Within r²SCAN+rVV10, substitutional arsenic on the tungsten site in 2H-WSe₂ is found to have an unpaired electron count at charge 0 of 1, an unpaired electron count at charge -1 of 0.0 and a local magnetic moment on the As atom in charge state 0, within its PAW sphere of 0.01 μB.
Y on Al's site in alpha-AlF3 [R-3c] was studied in DFT (r2SCAN), where its unpaired electron count at charge +1 equals 1 and its unpaired electron count at charge 0 equals 0.0.
Substitutional indium on the copper site in Cu₂O [Pn3̄m] was studied in DFT (r2SCAN), where its unpaired electron count at charge +2 equals 0.0, its unpaired electron count at charge +1 equals 1, its unpaired electron count at charge 0 equals 0.0 and its local magnetic moment on the In atom in charge state +1, within its PAW sphere equals 0.14 μB.
Within DFT (r2SCAN), an interstitial copper atom in tetragonal TiBaO₃ [P4mm] (remark: the perfect host is probably unstable at 0 K; the spin is unsure; a lower state may be missing) is found to have an unpaired electron count at charge +3 of 0.0, an unpaired electron count at charge +2 of 1, an unpaired electron count at charge +1 of 0.0 and a local magnetic moment on the Cu atom in charge state +2, within its PAW sphere of 0.53 μB.
Within DFT (r2SCAN), C on O's site in HfZrO4 [P-1] (an ordered alloy, on the 2i site with 1 Hf + 2 Zr + 1 O neighbours at a mean 2.20 Å) (remark: the spin is unsure) is found to have an unpaired electron count at charge +6 of 0.0, an unpaired electron count at charge +4 of 0.0, an unpaired electron count at charge +3 of 1, an unpaired electron count at charge +1 of 1, an unpaired electron count at charge -1 of 1 and an unpaired electron count at charge -2 of 0.0.
Substitutional strontium on the gallium site in GaInZnO₄ [R3m] was studied in DFT (r2SCAN), where its unpaired electron count at charge 0 equals 1 and its unpaired electron count at charge -1 equals 0.0.
Within DFT (r2SCAN), substitutional lithium on the silicon site in zinc-blende GeSi [F4̄3m] (remark: the spin is unsure) is found to have an unpaired electron count at charge 0 of 1, an unpaired electron count at charge -2 of 1, a local magnetic moment on the Li atom in charge state 0, within its PAW sphere of 0.05 μB and a local magnetic moment on the Li atom in charge state -2, within its PAW sphere of 0.05 μB.
Within DFT (r2SCAN), an interstitial chlorine atom in Al₂MgO₄ spinel (remark: the spin is unsure; a lower state may be missing; the guest may have taken a host atom's site) is found to have an unpaired electron count at charge 0 of 1, an unpaired electron count at charge -1 of 0.0 and a local magnetic moment on the Cl atom in charge state 0, within its PAW sphere of 0.00 μB.